At the PBEsol, harmonic level, B33 PdZr shows a lowest optical phonon at Γ (negative if imaginary) by PBEsol of 106 cm⁻¹, a highest phonon at Γ without the LO shift by PBEsol of 185 cm⁻¹, a lowest phonon among the waves that double the cell (negative if imaginary) by PBEsol of -31 cm⁻¹, a most imaginary phonon (negative, or 0 if there is none) by PBEsol of -31 cm⁻¹ and a top of the phonon spectrum by PBEsol of 207 cm⁻¹. At the PBEsol, harmonic level, Cd5Au3 (space group I4/mcm) (element: Au) shows a lowest optical phonon at Γ (negative if imaginary) by PBEsol of 24 cm⁻¹, a highest phonon at Γ without the LO shift by PBEsol of 227 cm⁻¹, a lowest phonon among the waves that double the cell (negative if imaginary) by PBEsol of 15 cm⁻¹, a most imaginary phonon (negative, or 0 if there is none) by PBEsol of 0 cm⁻¹, a top of the phonon spectrum by PBEsol of 227 cm⁻¹ and a mean phonon frequency by PBEsol of 91 cm⁻¹. At the PBEsol, harmonic level, MnMg3O4 (space group I4/mmm) shows a lowest optical phonon at Γ (negative if imaginary) by PBEsol of 201 cm⁻¹, a highest phonon at Γ without the LO shift by PBEsol of 490 cm⁻¹, a lowest phonon among the waves that double the cell (negative if imaginary) by PBEsol of 145 cm⁻¹, a most imaginary phonon (negative, or 0 if there is none) by PBEsol of 0 cm⁻¹, a top of the phonon spectrum by PBEsol of 639 cm⁻¹ and a mean phonon frequency by PBEsol of 344 cm⁻¹. At the PBEsol, harmonic level, Pa3Te (space group Pm-3m) (at: R) shows a lowest optical phonon at Γ (negative if imaginary) by PBEsol of 113 cm⁻¹, a highest phonon at Γ without the LO shift by PBEsol of 171 cm⁻¹, a lowest phonon among the waves that double the cell (negative if imaginary) by PBEsol of 24 cm⁻¹, a most imaginary phonon (negative, or 0 if there is none) by PBEsol of 0 cm⁻¹, a top of the phonon spectrum by PBEsol of 176 cm⁻¹ and a mean phonon frequency by PBEsol of 113 cm⁻¹.